Simulation summary

Formula  Space group  System  Method  Remark  Result  observed
V2MnRu3 intermetallic  P4/mmm  (101) slab, d_slab = 5.7 Å  r²SCAN  not the ground state  surface energy 2.85 J/m2  -
Ni4Cu3Zn intermetallic  I4/mmm  (100) slab, d_slab = 9.9 Å  HSE  doubtful: the cells may be in different spin or electronic states, so their differences needn't come from the stated change  work function 4.81 eV  -
MoAl4  I4/m  (101) surface, 12.4 Å film  optB88-vdW  -  work function 4.29 eV  -
rocksalt cesium fluoride  -  -  GGA-PBEsol  -  static dielectric constant 10.0  static permittivity 8.22 (NaCl structure, 350 K)
Ta3NbC2N2  P-6m2  (11-20) surface, 6.0 Å film  HSE03  -  work function 4.33 eV  -
LiC12  P6/mmm  sheet, 1 layer  DFT-LDA  doubtful: it includes the strain energy of another functional's geometry  formation energy -0.01 eV/atom  -
Chevrel-phase Mo6NaSe8  -  S_Se (next to 4 Mo), 1-in-16 replacement  HSE  doubtful: it includes the strain energy of another functional's geometry  substitution energy -0.26 eV  -
MgO8Cl2  P21/c  neutral O vacancy (site 4 of 4), 44-atom cell, from the pure elements  MS0  doubtful: it includes the strain energy of another functional's geometry  formation energy 0.70 eV  -
SrPd3Si  P4/nmm  neutral Sr vacancy, 40-atom cell  r²SCAN  -  density of states within about 0.4 eV of the Fermi level 0.399 states/eV per atom  -
Ni3Co intermetallic  P63/mmc  -  GGA-PBEsol  -  volume 10.4 Å³/atom  -
In4SbSe3  I4/mmm  -  GGA-PBEsol  -  density of states within about 0.4 eV of the Fermi level 0.330 states/eV per atom  -
ordered SnSe0.25Te0.75  Cmmm  As_Se, 1-in-4 replacement  BEEF-vdW  doubtful  substitution energy 1.06 eV  -
silver aluminum tin selenide (AgAlSnSe4)  Imma  Hg_Al, 1-in-4 replacement  HSE  -  calculated gap between filled and empty levels 0.000 eV  -
RbNbCl6  R-3m  (11-20) surface, 19.2 Å film  r²SCAN  -  surface energy 0.05 J/m2  -
Mg3PtPd2Ga3 intermetallic  P-62m  (10-10) slab, d_slab = 6.0 Å  r²SCAN  -  surface energy 1.23 J/m2  -
MgPt4Pd4  I4/mmm  (110) surface, 11.8 Å film  GGA-PBEsol  -  density of states within about 0.2 eV of the Fermi level 1.350 states/eV per atom  -